Calculated properties

BaSrO4 in Amm2, 1 + 1 superlattice
functional: DFT-PBEsol
density: 4.181 g/cm³
mean distance to the nearest neighbour: 1.837 Å
lattice constant a: 5.051 Å
lattice constant b: 5.712 Å
lattice constant c: 7.954 Å
mean distance from Sr to its 8 nearest neighbours: 2.607 Å

molybdenum ditelluride, free-standing 2D crystal, bilayer, parallel stacking, Te above a hollow site
functional: DFT-PBE
calculated band gap: 1.01 eV

NaLaTiSnO<sub>6</sub> in P4/mmm, #123, superlattice with 2/2 periodicity
functional: DFT (LDA)
electron effective mass: 0.64 m_e

Sb<sub>2</sub>SeTe<sub>2</sub>, free-standing 2D crystal, two monolayers stacked with a 180° twist, tellurium above antimony
functional: r2SCAN+D3(BJ)
remark: doubtful
ionization potential: 5.40 eV

bismuth(III) sulfide, free-standing 2D crystal, bilayer, parallel stacking, S over Bi
functional: PBEsol+D3(BJ)
binding energy of the two layers: 0.567 J/m²

zirconium(IV) sulfide, free-standing 2D crystal, 2L, θ = 180°, S atop S
functional: optB88-vdW
electron affinity: 5.79 eV

Bi<sub>2</sub>Se<sub>2</sub>Te, free-standing 2D crystal
functional: LAK
ionization potential: 6.18 eV

In<sub>3</sub>AsSb<sub>2</sub> in P3m1, #156
functional: DFT (r2SCAN)
remark: doubtful: it includes the strain energy of another functional's geometry
formation energy: -0.28 eV/atom

FeCoPt<sub>4</sub>Ni<sub>2</sub> in Pmmm, #47, superlattice with 2/2 periodicity
functional: PET-OMat-S (machine-learned potential)
volume: 13.2 Å³/atom

Co<sub>3</sub>SiGe in P3m1, #156, superlattice with 2/2 periodicity
functional: PET-OMat-S (machine-learned potential)
formation energy: -0.21 eV/atom

WSeTe, sheet
functional: r2SCAN+rVV10
remark: doubtful
ionization potential: 4.74 eV

Ti2TaNbSi2Ge2 in Pmm2, 1 + 1 superlattice
functional: PET-OMat-S (machine-learned potential)
bulk modulus: 143 GPa

gallium(II) sulfide, free-standing 2D crystal, two monolayers stacked with a 180° twist, sulfur over hollow sites
functional: rev-vdW-DF2
binding energy of the two layers: 0.254 J/m²

HfSnCl<sub>8</sub> in P-1, #2, superlattice with 2/2 periodicity
functional: PET-OMAD-S+D3(BJ) (machine-learned potential)
volume: 25.3 Å³/atom

Fe<sub>4</sub>MnPtPd<sub>2</sub> in Pmmm, #47, superlattice with 1/1 periodicity
functional: DFT-PBEsol
density: 11.14 g/cm³
mean distance to the nearest neighbour: 2.563 Å
lattice constant a: 2.653 Å
lattice constant b: 3.619 Å
lattice constant c: 10.65 Å
mean distance from Pt to its 12 nearest neighbours: 2.652 Å

Zr<sub>2</sub>NiPtGe<sub>2</sub> in P-4m2, #115, superlattice with 1/1 periodicity
functional: DFT-PBEsol
bulk modulus: 154 GPa